Formula & System & Functional & Remark & Result \\
\hline
GaN(0001) with every top Ga atom capped, three in four by OH and one in four by H$_{2}$O & reaction O-H* + TiCl4 → O-TiCl3* + HCl (first ligand exchange), 1.05 nm² cell & r²SCAN+rVV10 & not checked against measurements; the polar slab has an unscreened field & reaction energy at the most stable site found, from separated reactants to separated products -1.21 eV \\
bare anatase TiO$_{2}$(001) & etch step F2(g) → F (on 1 O and 2 Ti) + F (on 1 Ti), with the surface's Ti-O parted (F2 breaking its F-F bond), 1.28 nm² cell & ωB97M-V//r²SCAN+rVV10 & not checked against measurements; the surface is metastable, as it has a lower form & ΔE from the separated reactants to the product -3.54 eV \\
bond-breaking step N$_{2}$H$_{4}$* → NH$_{2}$NH* + hydrogen adatom on rhodium (211) with a preadsorbed CH$_{2}$CHCH$_{2}$ density of 2.8 nm⁻² & 1.07 nm² cell & RPBE//rev-vdW-DF2 & not checked against measurements; the layer rearranges into a higher form than its reference, and a lower one may exist & energy of reaction with all species adsorbed separately -0.01 eV \\
clean GaAs(111)B-2×2 & reaction H2O(g) → OH* + H* (dissociative adsorption) at two atoms of one trimer (bare As and bare As), 1.66 nm² cell & HSE06-D3(BJ)//r²SCAN+rVV10 & not checked against measurements; other bonds change too & ΔE$_{rxn}$ from the separated reactants to the product 1.95 eV \\
CH$_{2}$OH* → CH$_{2}$* + OH* on Al/Ru-terminated RuAl(110) & - & optB88-vdW//rev-vdW-DF2 & not checked against measurements & energy of reaction with all species adsorbed separately -1.12 eV \\
borosilicate glass with four B to 15 Si (modelled as Si30B8O72) & reaction Si-O + HCl → Si-Cl + H-O of one molecule with one Si-O bond, at one 1.62 Å bond picked as typical, with the attacked Si bonded to 4 O, and the leaving O to 2 Si at an angle of 130° to the bond & rev-vdW-DF2 on r²SCAN+rVV10 geometries & the same calculation in r2SCAN+rVV10 missed its lab check on reaction energies; the glass is a bond-switching model & energy change on reaction, starting from the free gas and the gas-free glass (negative when favoured) 0.76 eV \\
surface decomposition of SiCl2CH3* to SiClCH3* + Cl* on the Si termination of Mo5Si3(110) & - & r²SCAN+rVV10//rev-vdW-DF2 & not checked against measurements & energy of reaction with all species adsorbed separately -0.79 eV \\
Si(100)-(2×1), with one F on each dimer atom & etch step (*Si)2(*SiF)GeF + F(g) → (*Si)(*SiF)GeF2 + *Si• (F• breaking the Ge-Si back bond, from the Ge side; Ge in place of the reacting Si atom), 1.18 nm² cell & rev-vdW-DF2//r²SCAN+rVV10 & not checked against measurements; its electronic state is in doubt & ΔE from the separated reactants to the product -3.10 eV \\
reaction Co(tmeda)(C2H4)* → Co(C2H4)* + tmeda* on Co(0001) & tmeda: tetramethylethylenediamine & r²SCAN+rVV10//rev-vdW-DF2 & this method puts whole depositions too far uphill; its magnetic state may differ from rev-vdW-DF2's & energy of reaction with all species adsorbed separately 0.18 eV \\
the reaction SiH4* + I* → SiH3* + HI* on Si/Ti-terminated Ti5Si3(0001) & - & optB88-vdW//rev-vdW-DF2 & not checked against measurements; the program warned about an electronic state & energy of reaction with all species adsorbed separately 2.41 eV \\
SiH$_{3}$Cl* → SiH$_{3}$* + Cl* over Si-terminated NiSi$_{2}$(111) in the presence of 5.2 CH$_{2}$CHCH$_{2}$ per nm² & 1.15 nm² cell & rev-vdW-DF2 & not checked against measurements; the surface itself rearranges; the layer has a lower arrangement that the search missed; the search may have missed a lower arrangement of the layer & energy of reaction with all species adsorbed separately -0.39 eV \\
H$_{2}$O$_{2}$* dissociation to 2 OH* on the Ir(111) surface covered with 2.9 PF$_{3}$ per nm² & 1.03 nm² cell & optB88-vdW//rev-vdW-DF2 & not checked against measurements & energy of reaction with all species adsorbed separately -2.33 eV \\
α-cristobalite SiO$_{2}$(101) slab with 4.9 single Si–OH groups per square nanometer of surface & reaction O-SiH3* + OH → O-SiH2* + H2O (hydrogen abstraction by a radical; following O-H* + SiH3(NiPr2) → O-SiH3* + HNiPr2; the grafted Si is bonded to one O of the surface), 1.63 nm² cell & HSE06-D3(BJ)//r²SCAN+rVV10 & not checked against measurements & reaction energy after byproduct desorption, relative to the separated reactants -1.24 eV; relative energy of the adsorbed product state before desorption (separated reactants = 0) -1.85 eV; energy change on desorption of the product molecule (adsorbed → gas) 0.61 eV \\
bixbyite-structure In$_{2}$O$_{3}$(111) surface hydroxylated with 3.4 bridge-bonded OH per nm² & reaction OH* + HCOOH → O2CH* + H2O (surface group's replacement), 1.78 nm² cell & r²SCAN+rVV10 & not checked against measurements; the product isn't quite the equation's & net reaction energy including product desorption, from separated reactants to separated products -0.88 eV; energy change from separated reactants to products still adsorbed on the surface -1.63 eV; energy needed to release the adsorbed product into the gas phase 0.75 eV \\
the reaction CN* → C* + N* on Si-terminated HfSi(210) (axes b < c < a) & - & rev-vdW-DF2 & not checked against measurements; the surface itself rearranges & energy of reaction with all species adsorbed separately -0.23 eV \\
β-Si$_{3}$N$_{4}$ (0001) surface with NH$_{2}$ and NH densities of 6.0 and 6.0 nm⁻², respectively & reaction N-AlCl2* + NH3 + NH3 → N-AlCl(NH2)* + NH3·HCl (co-reactant's ligand exchange; following N-H* + AlCl3 → N-AlCl2* + HCl; the grafted Al is bonded to one N and two NH2 of the surface), 1.50 nm² cell & ωB97M-V//r²SCAN+rVV10 & not checked against measurements; other bonds change too & energy change from separated reactants to products still adsorbed on the surface -0.42 eV \\
reaction Al(CH3CH(CH2)CH3)3Cl* + Ni(tmeda)Cl* → Ni(CH3CH(CH2)CH3)(tmeda)Cl* + Al(CH3CH(CH2)CH3)2Cl* on Al-terminated NiAl(100) & tmeda: tetramethylethylenediamine & RPBE//rev-vdW-DF2 & this method puts whole depositions too far uphill & energy of reaction with all species adsorbed separately 2.20 eV \\
reaction Hf(cyclo[CCHCHCHCH])(NH)Cl* → Hf(cyclo[CCHCHCHCH])Cl* + NH* on Hf/N-terminated HfN(100) & - & rev-vdW-DF2 & this method puts whole depositions too far uphill & energy of reaction with all species adsorbed separately 1.73 eV \\
reaction CH3C* → CH3* + C* on Al-terminated D023-ZrAl3(110) & - & r²SCAN+rVV10//rev-vdW-DF2 & not checked against measurements & energy of reaction with all species adsorbed separately 0.35 eV \\
otherwise uncovered (110) surface of InAs & reaction C2H5* + H* → C2H6(g) (recombinative desorption) at two bonded surface atoms (In-C2H5 and As-H), 1.57 nm² cell & r²SCAN+rVV10 & not checked against measurements & overall reaction energy, products separated -0.44 eV; ΔE$_{r}$ to the adsorbed product state, prior to desorption -0.73 eV; energy needed to release the adsorbed product into the gas phase 0.29 eV \\
bare TiN(100) surface & reaction H2O → OH* + H* (dissociative adsorption), 1.16 nm² cell & RPBE//r²SCAN+rVV10 & not checked against measurements & reaction energy relative to the separated reactants, product at the best site found -0.43 eV \\
the reaction SiHCl3* → SiHCl2* + Cl* on Si-terminated CoSi2(111) precovered with 0.7 iPr-dad per nm² & 1.49 nm² cell, iPr-dad: 1,4-diisopropyl-1,4-diazabutadiene & RPBE//rev-vdW-DF2 & not checked against measurements & energy of reaction with all species adsorbed separately -0.55 eV \\
reaction CNH* → NH* + C* on Al/Cu-terminated η2-CuAl(001) (axes b < c < a) & - & optB88-vdW//rev-vdW-DF2 & not checked against measurements & energy of reaction with all species adsorbed separately -0.36 eV \\
hydroxylated α-phase Al$_{2}$O$_{3}$(0001) at 15.3 bridging OH per nm² & reaction O-H* + (O)2WF4* → (O)3WF3* + HF (later ligand exchange; following O-H* + WF6 → O-WF5* + HF and then O-H* + O-WF5* → (O)2WF4* + HF; the grafted W is bonded to two O and one OH of the surface), 1.37 nm² cell & RPBE//r²SCAN+rVV10 & not checked against measurements & energy of the separated products relative to the initial state 0.34 eV; reaction energy to separated products at the most favourable site found 0.23 eV; surface reaction energy before desorption of the gaseous product 0.18 eV; energy change on desorption of the product molecule (adsorbed → gas) 0.16 eV \\